{"compound": "La5RuTe4", "space_group": "I4/m", "method": "DFT-PBEsol", "formation energy [eV per atom]": -1.28}